Calculated properties

With SevenNet-0 (machine-learned potential), we obtain for BaPtSn2Si (I4mm) a heat of formation of -0.68 eV per atom.

With r2SCAN, we obtain for LiScCu4 (F-43m, no. 216) a calculated Eg of 0.00 eV.

With r²SCAN+D3(BJ), we obtain for LiTaIrAl (F-43m, no. 216) ((001) biaxial strain, ε = +4.5%) (remark: without LO-TO splitting) a highest Γ-point phonon frequency of 455 1/cm.

Experimentally, Ti0.5Si0.5O2 (alloy) has a static permittivity of 23 (sol-gel film calcined at 600 C, 0.5 kHz to 13 MHz, approximate). With PBEsol, we obtain for titanium orthosilicate (Cmmm, no. 65) (remark: doubtful) an εs of 127.2.